DFT results

* zirconium disilicide in Cmcm, one O atom captured by the Si monovacancy, energetically preferred site on the Si sublattice: RPBE on rescaled r²SCAN geometries (remark: not checked against measurements) log10 of the vacancy-to-host-atom ratio at which half of the oxygen is trapped at 100 °C -16.1, log10 of the vacancy-to-host-atom ratio at which half of the oxygen is trapped at 400 °C -9.1, log10 of the vacancy-to-host-atom ratio at which half of the oxygen is trapped at 800 °C -5.9
* vanadium disilicide in P6₂22, O at a vacancy trap on the V sublattice: DFT-r2SCAN (remark: not checked against measurements) log10 of the vacancy-to-host-atom ratio at which half of the oxygen is trapped at 100 °C -25.5, log10 of the vacancy-to-host-atom ratio at which half of the oxygen is trapped at 400 °C -14.4, log10 of the vacancy-to-host-atom ratio at which half of the oxygen is trapped at 800 °C -9.2
* TiTaN2 in I41/amd, O trapped at a vacancy of Ta: DFT-r2SCAN (remark: not checked against measurements; the real crystal is probably full of vacancies, unlike this ideal one; the lone vacancy reconstructs, with one Ti atom moved from its own site to a site of Ta) log10 of the vacancy-to-host-atom ratio at which half of the oxygen is trapped at 100 °C -11.2, log10 of the vacancy-to-host-atom ratio at which half of the oxygen is trapped at 400 °C -6.4, log10 of the vacancy-to-host-atom ratio at which half of the oxygen is trapped at 800 °C -4.2
* tantalum hemicarbide in P3̄m1, one O atom captured by the C monovacancy: RPBE on rescaled r²SCAN geometries (remark: not checked against measurements) log10 of the vacancy-to-host-atom ratio at which half of the oxygen is trapped at 100 °C -33.0, log10 of the vacancy-to-host-atom ratio at which half of the oxygen is trapped at 400 °C -18.6, log10 of the vacancy-to-host-atom ratio at which half of the oxygen is trapped at 800 °C -11.8
* platinum dialuminide in Fm3̄m, one O atom captured by the Pt monovacancy: PBEsol on rescaled r²SCAN geometries (remark: not checked against measurements; the lowest interstitial has a host atom off its site, which may take a high barrier to reach; in the undisturbed crystal it would dissolve less, bind to vacancies more strongly and perhaps move faster) log10 of the vacancy-to-host-atom ratio at which half of the oxygen is trapped at 100 °C -21.1, log10 of the vacancy-to-host-atom ratio at which half of the oxygen is trapped at 400 °C -11.7, log10 of the vacancy-to-host-atom ratio at which half of the oxygen is trapped at 800 °C -7.4